DFT results

| Crystal | Space group | Method | Volume [Å³/atom] |
|---|---|---|---|
| C2HfSi | #156 | DFT-r2SCAN | 13.1 |